We ran r²SCAN on NiZn2Al6 intermetallic (space group P-62m) and found that its formation energy is -0.13 eV atom⁻¹.

When NbMoS4 (niobium molybdenum sulfide) (space group Pmmn) is calculated with DFT-LDA (remark: doubtful: it includes the strain energy of another functional's geometry), the formation energy is -1.13 eV atom⁻¹.

We ran DFT-LDA on TaVCo intermetallic (space group P4/nbm) (remark: doubtful: it includes the strain energy of another functional's geometry) and found that its formation energy is -0.16 eV atom⁻¹.

When YTiCu3Pd3 intermetallic (space group Pm) is calculated with GGA-PBEsol, the formation energy is -0.43 eV atom⁻¹.

When KHBr2 (space group I4/mcm) is calculated with GGA-PBEsol, the formation energy is -1.15 eV atom⁻¹.

We ran GGA-PBEsol on Ba2MgAu intermetallic (space group P4/mmm) and found that its formation energy is -0.35 eV atom⁻¹.

When Nb2CSe2 (space group R-3m) is calculated with r2SCAN+D3(BJ), the formation energy is -0.93 eV atom⁻¹.

When GeSiO4 (space group P-421m) is calculated with r2SCAN+D3(BJ) (remark: doubtful: it includes the strain energy of another functional's geometry), the formation energy is -2.42 eV atom⁻¹.

We ran r2SCAN+rVV10+SOC on Ti3Ga intermetallic (space group Pmmn) and found that its formation energy is -0.36 eV atom⁻¹.

When AuSnBi intermetallic (space group F-43m) is calculated with GGA-PBEsol, the formation energy is -0.08 eV atom⁻¹.

We ran PET-OMAD-S+D3(BJ) (machine-learned potential) on Hg5S3Se2 (space group C2) and found that its formation energy is -0.19 eV atom⁻¹.

When Ba2Ir2S3O (space group Pm) is calculated with r²SCAN, the formation energy is -1.35 eV atom⁻¹.

We ran HSE on IrCo8 intermetallic (space group I4/mmm) (remark: doubtful: it includes the strain energy of another functional's geometry) and found that its formation energy is -0.12 eV atom⁻¹.

We ran DFT-LDA on In2Ga2AsSb3 (space group Amm2) (remark: doubtful: it includes the strain energy of another functional's geometry) and found that its formation energy is -0.10 eV atom⁻¹.

We ran DFT-LDA on CaLaAsSe (space group R3m) (remark: doubtful: it includes the strain energy of another functional's geometry) and found that its formation energy is -1.73 eV atom⁻¹.

When Sc3Au2Ga4 (space group C2/m) is calculated with GGA-PBEsol, the formation energy is -0.73 eV atom⁻¹.

We ran GGA-PBEsol on Nb3MoN4 (niobium molybdenum nitride) (space group Amm2) and found that its formation energy is -1.18 eV atom⁻¹.

We ran MACE-MPA-0 (machine-learned potential) on PbCdHg2Se4 (space group I-42m) and found that its formation energy is -0.34 eV atom⁻¹.

When HfZr4C4 (hafnium zirconium carbide) (space group I4/m) is calculated with r2SCAN+SOC (remark: doubtful: it includes the strain energy of another functional's geometry), the formation energy is -0.99 eV atom⁻¹.

We ran PET-MAD-S 1.6 (machine-learned potential) on Sc3SiSe (space group P21/m) and found that its formation energy is -1.07 eV atom⁻¹.

When Ba3W2O9 (space group R-3c) is calculated with WC (remark: doubtful: it includes the strain energy of another functional's geometry), the formation energy is -2.95 eV atom⁻¹.

When CoRh3As4P4 (space group P1) is calculated with AM05 (remark: doubtful: it includes the strain energy of another functional's geometry), the formation energy is -0.58 eV atom⁻¹.

We ran r²SCAN on Ag4Hg2Sn2SOTe6 (space group Cm) and found that its formation energy is -0.23 eV atom⁻¹.

We ran rVV10 on InGa3Se3S (space group Pm) and found that its formation energy is -0.56 eV atom⁻¹.